First-principles data

DFT-r2SCAN gives the (100) facet of KAgMgSnO4 (P21/c) a specific surface energy of 0.8 J/m^2.

DFT-r2SCAN predicts that the (010) facet of orthorhombic beryllium silicon nitride (Pna21) has a specific surface energy of 2.6 J/m^2.

DFT-r2SCAN gives the (01-12) facet of TaNi (R-3m) a specific surface energy of 2.8 J/m^2.

DFT-r2SCAN predicts that the (20-21) facet of hP6-tungsten diboride has a specific surface energy of 3.4 J/m^2.

DFT-r2SCAN predicts that the (100) facet of chalcopyrite-type zinc germanium phosphide has a specific surface energy of 1.0 J/m^2.

DFT-r2SCAN gives the (20-1) surface of ZrSn3O8 (P2/m) a specific surface energy of 1.2 J/m^2.

r2SCAN+rVV10 predicts that the (11-1) facet of Cs6Pb5GaBr18 (P-1) has a specific surface energy of 0.2 J/m^2.

DFT-r2SCAN predicts that the (111) facet of CsTlTi2O5 (Cm) has a specific surface energy of 0.4 J/m^2.

r2SCAN+rVV10 gives the (-123) facet of Tl5Cu4Sc10S20 (P-1) a specific surface energy of 0.6 J/m^2.

r2SCAN+rVV10 gives the (010) surface of CsDyZnSe3 (Cmcm) a specific surface energy of 0.4 J/m^2.

DFT-r2SCAN gives the (001) facet of Ta6B4C5 (C2/m) a specific surface energy of 1.4 J/m^2.

DFT-r2SCAN gives the (10-14) surface of Cs3In(O2)3 (R32) a specific surface energy of 0.2 J/m^2.

DFT-r2SCAN gives the (001) facet of K2NiF4-type calcium orthogermanate (I4/mmm) a specific surface energy of 1.0 J/m^2.

DFT-r2SCAN gives the (331) facet of Al4GeP3 (P-43m) a specific surface energy of 0.8 J/m^2.

DFT-r2SCAN gives the (01-12) surface of SiC (P-3m1) a specific surface energy of 3.4 J/m^2. Experiment gives SiC (hexagonal, P63mc) a mean surface energy of 3 J/m².

DFT-PBEsol predicts that the (10-10) facet of hexagonal UPt3 has a specific surface energy of 1.8 J/m^2.